DFT results

Task: estimate the transition-state theory on r²SCAN+rVV10 result for the reaction NH2* + nPrCOOH → C4H7O2* + NH3 (nPrCOOH = butanoic acid) on amorphous Si₃N₄ surface with 4.3 NH₂ nm⁻² and 4.3 NH nm⁻² (surface cell area 1.16 nm², p = 10 Pa) (remark: this method missed its lab check on sticking probabilities; its edge-sharing tetrahedra may be unusually reactive; one patch of a glass that a learned potential made; the slab has a lower form).
Answer: lg(r_net / s⁻¹) per site, competing pathways excluded, T = 150 °C 0.7, lg(r_net / s⁻¹) per site, competing pathways excluded, T = 250 °C 0.4, lg(r_net / s⁻¹) per site, competing pathways excluded, T = 350 °C 0.2 and lg(r_net / s⁻¹) per site, competing pathways excluded, T = 450 °C 0.1

Task: estimate the transition-state theory on HSE06-D3(BJ)//r²SCAN+rVV10 result for the reaction [C4H12NSi]* + Mo(cht)(CO)3 → [C4H12NSi]Mo(cht)(CO)2* + CO (Mo(cht)(CO)3 = tricarbonyl(cycloheptatriene)molybdenum) at a full inhibitor layer of bis(dimethylamino)dimethylsilane (bound by SiMe2(NMe2)2 + H* → SiC4H12N* + C2H7N; 2.1 per nm²), less one molecule per cell, on amorphous SiO₂ with 4.1 OH/nm² (surface cell area 1.45 nm², p = 10 Pa) (remark: not checked against measurements; a lower path may exist; from a constrained structure, not a true saddle; one patch of a glass that a learned potential made; the constraint may raise the top; the reference layer relaxed to a lower form; the slab has a lower form; with estimated vibrations).
Answer: lg(r_net / s⁻¹) per site, competing pathways excluded, T = 150 °C -16.3, lg(r_net / s⁻¹) per site, competing pathways excluded, T = 250 °C -13.5 and lg(r_net / s⁻¹) per site, competing pathways excluded, T = 350 °C -11.6

Q: What does transition-state theory on optB88-vdW//r²SCAN+rVV10 give for the reaction MoO2Cl2 → MoO2Cl* + Cl* at a full inhibitor layer of ethanethiol (bound by EtSH → C2H5S* + ½ H2; 5.0 per nm²) on pristine (100) surface of TiN (surface cell area 1.78 nm², p = 10 Pa) (remark: not checked against measurements; from a constrained structure, not a true saddle; other bonds change too; the product can fall back, so it assumes a further step that takes 1 s; with estimated vibrations)?
A: The lg(r_net / s⁻¹) per site, competing pathways excluded, T = 250 °C is 1.9, the lg(r_net / s⁻¹) per site, competing pathways excluded, T = 400 °C is -1.7 and the lg(r_net / s⁻¹) per site, competing pathways excluded, T = 550 °C is -3.9.

Task: estimate the transition-state theory on optB88-vdW//r²SCAN+rVV10 result for the reaction MoCl5 → MoCl4* + Cl* at a full inhibitor layer of pyridine (bound by pyridine → pyridine*; 2.5 per nm²), less one molecule per cell, on bare Ru(0001) (1.57 nm² cell, gas at 10 Pa) (remark: not checked against measurements; the product can fall back, so it assumes a further step that takes 1 s; with estimated vibrations).
Answer: lg(r_net / s⁻¹) per site, competing pathways excluded, T = 250 °C 2.7, lg(r_net / s⁻¹) per site, competing pathways excluded, T = 400 °C 2.2 and lg(r_net / s⁻¹) per site, competing pathways excluded, T = 550 °C 1.9